DFT results

Compound & Symmetry & Method & Remark & Result \\
\hline
Al$_6$N$_4$AsP & Cm, #8 & PBE & - & polycrystalline shear modulus in the Voigt-Reuss-Hill approximation 75.94 GPa; E$_{VRH}$ 191.5 GPa; highest Γ-point phonon frequency of the simulation cell 632.5 cm^-1; ΔE$_{mix}$ vs. Imm2 Al$_3$N$_2$P and Imm2 Al$_3$N$_2$As 2.658 meV/atom; Voigt-Reuss-Hill Poisson ratio ν$_{VRH}$ 0.261; Vickers hardness (empirical model) 11.47 GPa \\
ordered TaAs$_{0.5}$P$_{0.5}$ & Imm2, #44 & SevenNet-l3i5 (machine-learned potential) & - & polycrystalline shear modulus in the Voigt-Reuss-Hill approximation 88.06 GPa; E$_{VRH}$ 228.0 GPa \\
CuNiCo$_4$ & Cm, #8 & EAM (force field) & - & polycrystalline shear modulus in the Voigt-Reuss-Hill approximation 66.99 GPa; E$_{VRH}$ 177.9 GPa; highest Γ-point phonon frequency of the simulation cell 311.5 cm^-1; ΔE$_{mix}$ vs. Cm Co$_5$Cu and Cm Ni$_5$Cu 0.432 meV/atom; Voigt-Reuss-Hill Poisson ratio ν$_{VRH}$ 0.328; longitudinal sound velocity v$_l$ (polycrystalline) 5.441 km/s \\
FeMn$_2$Ge & Ama2, #40 & PET-OMat-S (machine-learned potential) & - & polycrystalline shear modulus in the Voigt-Reuss-Hill approximation 70.62 GPa; E$_{VRH}$ 178.8 GPa \\
ordered Hf$_{0.5}$Zr$_{0.5}$SnSe$_4$ & C2, #5 & PET-OMat-S+D3(BJ) (machine-learned potential) & - & polycrystalline shear modulus in the Voigt-Reuss-Hill approximation 9.19 GPa; E$_{VRH}$ 23.83 GPa; highest Γ-point phonon frequency of the simulation cell 273.6 cm^-1; ΔE$_{mix}$ vs. I$\bar{4}$ ZrSnSe$_4$ and I$\bar{4}$ HfSnSe$_4$ -0.004 meV/atom \\
ZnCdMgO$_3$ & Cm, #8 & PBEsol & - & polycrystalline shear modulus in the Voigt-Reuss-Hill approximation 31.29 GPa; E$_{VRH}$ 86.37 GPa; Voigt-Reuss-Hill Poisson ratio ν$_{VRH}$ 0.380; longitudinal sound velocity v$_l$ (polycrystalline) 5.538 km/s; aggregate shear-wave velocity V$_S$ 2.435 km/s; elastic Debye temperature θ$_D$ 347.1 K \\
ordered HgTe$_{0.75}$S$_{0.25}$ & P$\bar{4}$3m, #215 & LDA & doubtful & polycrystalline shear modulus in the Voigt-Reuss-Hill approximation 10.39 GPa; E$_{VRH}$ 29.15 GPa; Voigt-Reuss-Hill Poisson ratio ν$_{VRH}$ 0.403; longitudinal sound velocity v$_l$ (polycrystalline) 2.823 km/s; aggregate shear-wave velocity V$_S$ 1.137 km/s; elastic Debye temperature θ$_D$ 121.5 K \\
AlCu$_2$Ti & P4mm, #99 & PET-OMAD-S (machine-learned potential) & - & polycrystalline shear modulus in the Voigt-Reuss-Hill approximation 35.85 GPa; E$_{VRH}$ 98.30 GPa; C11 151.0 GPa; C12 104.2 GPa; C13 125.5 GPa; C33 131.9 GPa \\
In$_2$AlSc$_3$N$_6$ & Cm, #8 & PET-MAD-S 1.6+D3(BJ) (machine-learned potential) & - & polycrystalline shear modulus in the Voigt-Reuss-Hill approximation 136.5 GPa; E$_{VRH}$ 336.1 GPa; highest Γ-point phonon frequency of the simulation cell 708.2 cm^-1; ΔE$_{mix}$ vs. Cm ScInN$_2$ and Cm ScAlN$_2$ 36.47 meV/atom; Voigt-Reuss-Hill Poisson ratio ν$_{VRH}$ 0.231; longitudinal sound velocity v$_l$ (polycrystalline) 8.110 km/s \\
SnZr$_2$Sr$_3$O$_9$ & Cmmm, #65 & rigid-ion Morse (force field) & - & polycrystalline shear modulus in the Voigt-Reuss-Hill approximation 97.35 GPa; E$_{VRH}$ 245.7 GPa; highest Γ-point phonon frequency of the simulation cell 915.0 cm^-1; Voigt-Reuss-Hill Poisson ratio ν$_{VRH}$ 0.262; longitudinal sound velocity v$_l$ (polycrystalline) 7.362 km/s; aggregate shear-wave velocity V$_S$ 4.183 km/s \\
Nb$_3$BC & Pmc2$_1$, #26 & PET-OMAD-S (machine-learned potential) & - & polycrystalline shear modulus in the Voigt-Reuss-Hill approximation 155.4 GPa; E$_{VRH}$ 384.2 GPa; highest Γ-point phonon frequency of the simulation cell 559.5 cm^-1; ΔE$_{mix}$ vs. P4/mbm Nb$_3$B$_2$ and P4/mbm Nb$_3$C$_2$ -20.92 meV/atom; Voigt-Reuss-Hill Poisson ratio ν$_{VRH}$ 0.236; longitudinal sound velocity v$_l$ (polycrystalline) 7.335 km/s \\
Ga$_2$In$_3$AlP$_2$Sb$_4$ & C2, #5 & PET-MAD-S 1.6 (machine-learned potential) & - & polycrystalline shear modulus in the Voigt-Reuss-Hill approximation 27.64 GPa; E$_{VRH}$ 70.54 GPa; highest Γ-point phonon frequency of the simulation cell 362.4 cm^-1; ΔE$_{mix}$ vs. I$\bar{4}$m2 In$_2$GaPSb$_2$ and I$\bar{4}$m2 Al$_2$GaPSb$_2$ 1.667 meV/atom; Voigt-Reuss-Hill Poisson ratio ν$_{VRH}$ 0.276; Vickers hardness (empirical model) 4.174 GPa \\